According to r2SCAN+rVV10, Y on the Hf sublattice paired with a missing O atom at the 180° ferroelectric domain wall on (100) in polar orthorhombic (Pca2₁) HfO2 (tetragonal mode preserved across the wall, polar layers in registry, charge state +1, defect pair at (0.5, 0, 0.5) and (0.25, -0.25, 0.75) in the nonpolar parent cell, 3-fold coordinated O site, one pair per 51 Å² of wall, wall motion with O remaining inside its cation tetrahedron) (remark: not checked against measurements; depends on the cell's width) has an energy barrier for moving the defect-free domain wall over the same wall area of 0.308 eV.
According to PBEsol on r2SCAN+rVV10 geometries, a complex of one aluminum vacancy and one oxygen atom substituting for nitrogen at the (21-30)-oriented 180° domain wall of wurtzite AlN (IDB* model, kink interval 2½ cells, step mechanism: kink motion, charge: -2, sites: (0.333, 0.667, 0) and (0.333, 0.667, -0.5) in nonpolar parent cell coordinates, wall area per defect: 82 Å²) (remark: not checked against measurements) has an energy barrier for moving the defect-free domain wall over the same wall area of 0.940 eV.
According to LDA on r2SCAN+rVV10 geometries, N_O at the head-to-tail 90° (011) DW in o-HfO2 (Pca21) (a twin that exchanges b and c, by the operation (a,c,b), charge -1, defect at (0.25, 0.75, 0.75) of the non-polar parent's cell, 3-fold O site, one defect per 74 Å² of wall, wall moving with oxygen staying in its cation tetrahedron) (remark: not checked against measurements) has an energy barrier for moving the defect-free domain wall over the same wall area of 0.088 eV.
At the r2SCAN on r2SCAN+rVV10 geometries level, a vacant N site at the (10-10)-oriented 180° domain wall in w-AlN (zigzag inversion domain boundary (IDB*), charge state q = +1, one defect per 185 Å² of wall, planar wall motion) (remark: not checked against measurements) shows an energy barrier for moving the defect-free domain wall over the same wall area of 6.017 eV.
According to HSE06 on r2SCAN+rVV10 geometries, Sc in place of Al paired with O in place of N at the 180° domain wall on (11-20) in wurtzite AlN (the armchair inversion boundary, charge +1, defect at (0.333, 0.667, 0) and (0.333, 0.667, -0.5) of the non-polar parent's cell, one defect per 107 Å² of wall, wall moving held flat) (remark: not checked against measurements) has an energy barrier for moving the defect-free domain wall over the same wall area of 2.017 eV.
According to PBEsol on r2SCAN+rVV10 geometries, Y in place of Hf paired with a vacancy of O at the 180° domain wall on (100) in polar orthorhombic (Pca21) Hf0.5Zr0.5O2 (with the tetragonal pattern reversed and the polar layers in register, cations ordered in planes that alternate along c, charge +1, defect at (0, 0, 0) and (0.25, -0.25, -0.25) of the non-polar parent's cell, 3-fold O site, one defect per 51 Å² of wall, wall moving with oxygen crossing the cation plane) (remark: not checked against measurements) has an energy barrier for moving the defect-free domain wall over the same wall area of 0.116 eV.
According to HSE06 on r2SCAN+rVV10 geometries, La in place of Hf at the head-to-tail 90° domain wall on (011) in polar orthorhombic (Pca21) HfO2 (a twin that exchanges b and c, by the operation (a,c,b), charge -1, defect at (0.5, 0.5, 0) of the non-polar parent's cell, one defect per 74 Å² of wall, wall moving with oxygen staying in its cation tetrahedron) (remark: not checked against measurements) has an energy barrier for moving the defect-free domain wall over the same wall area of 0.060 eV.
According to PBEsol on r2SCAN+rVV10 geometries, the fluorine impurity occupying the oxygen site at a head-to-tail 90° domain wall parallel to (101) in the tetragonal phase of PbTiO3 (charge: +1, defect position (nonpolar parent cell): (0.5, 0.5, 0), domain-wall area per defect: 89 Å²) (remark: not checked against measurements; a lower bound) has an energy barrier for moving the defect-free domain wall over the same wall area of 0.047 eV.